Calculated properties

Calculations on Ba9Ca3La4Fe8O30 (P1) with derived from displacements and Berry phases for the dielectric response (r²SCAN+U) yield a mean infrared-active phonon frequency of 104 cm^-1.

Calculations on rhombohedral VSc3O6 (No. 148) with derived from displacements and Berry phases for the dielectric response (r²SCAN+U) yield a mean infrared-active phonon frequency of 376 cm^-1.